Computed values

[DD-PBE0 on HSE06 geometries] ordered Hf₀.₅Zr₀.₅O₂ (Pc), F-on-O substitution paired with a La-on-Hf substitution, polar orthorhombic phase, Hf and Zr in alternate (001) planes, charge -1, spin 1/2, on the O site with 1 Hf and 2 Zr at a mean 2.11 Å, about C1 symmetry, nucleus: F with 2 Zr at 2.16 to 2.19 Å and 1 La at 2.44 Å, part of the defect, 2.16 Å from the atom with the most spin: Fermi contact hyperfine constant for ¹⁹F = -2.00 MHz, anisotropic hf coupling A_aniso of ¹⁹F (A∥ = A_iso + 2A_aniso) = 6.77 MHz, ∫(ρ↑ − ρ↓) dV over the atom's Voronoi cell = 0.013 electrons